Computed values

Formula; Symmetry; Theory; Remark; Net magnetic moment [μB per atom]; measured
Bi2Sb2C3H6Te5Cl2; No. 1; DFT-r2SCAN; -; 0.00; -
K5Ni2O4F; P4/ncc; r²SCAN+U; -; 0.00; -
Fe1 O3 V1; No. 161; r²SCAN+U; -; 0.00; Fe1 O3 V1 (phase not stated): saturation moment per atom 0.03 μB (4.2 K, at 11 kG, weak net moment, vibrating coil magnetometer)
carbon dioxide-III; -; rev-vdW-DF2; -; 0.00; -
H1 Re3; No. 162; DFT-r2SCAN; -; 0.00; -
Sr4SnTe5; C2/m; r²SCAN+rVV10; -; 0.00; -
La2 O11 Ti4; No. 173; DFT-r2SCAN; -; 0.00; -
Cd1 Cu3 Fe1 Ga1 O12 Ta2; No. 2; r²SCAN+U; the magnetic order is undecided; 0.10; -
Cd2AsI; P-4m2; r²SCAN+rVV10; -; 0.00; -
W7MoTe16; P-6m2; DFT-HSE06; -; 0.00; -
ScOsGe; P-62m; DFT-r2SCAN; -; 0.00; -
Ca6 O8 Zr1; No. 225; DFT-r2SCAN; -; 0.00; -
Mg5 Se16 Zn3; No. 148; DFT-r2SCAN; -; 0.00; -
Ga4SnO7; Pmn21; DFT-HSE06; -; 0.00; -
triclinic nickel(II) metavanadate; -; r²SCAN+U; the magnetic order is undecided; 0.22; -
Be1 Mo3 O7; No. 173; r²SCANh; -; 0.00; -
NbSbO4; C2/c; DFT-r2SCAN; -; 0.00; -
Al5 B4 Be3; No. 215; DFT-r2SCAN; -; 0.00; -
Rb6BaPb8O12; R3; DFT-r2SCAN; -; 0.00; -
Al1 Fe5 S8; No. 216; DFT-PBEsol; -; 0.00; -
Hf1 O3 V1; No. 63; r²SCAN+U; -; 0.00; -
As14 Ga4 K3 Mn12 Na1 Sr3 Te2; No. 164; DFT-r2SCAN; -; 0.00; -
LuW2C3; P63/mmc; DFT-r2SCAN; -; 0.00; -
Li2BeGe; F-43m; r²SCAN+rVV10; -; 0.00; -
K4Ag2InAlAs4; C2/m; r²SCAN+rVV10; -; 0.00; -
Ba3 Lu4 O9; No. 146; DFT-r2SCAN; -; 0.00; -
Cs2BiSb; P21/c; DFT-r2SCAN; -; 0.00; -
rock salt gallium monoarsenide; -; DFT-r2SCAN; -; 0.00; -
Cs2Li2HfO4; P42/mcm; DFT-HSE06; -; 0.00; -
Be1 P2 Rb4; No. 166; r²SCAN+rVV10; -; 0.00; -
LiLaInNbN4; I-4; DFT-r2SCAN; -; 0.00; -
Ba1 O6 Sr5; No. 12; DFT-r2SCAN; -; 0.00; -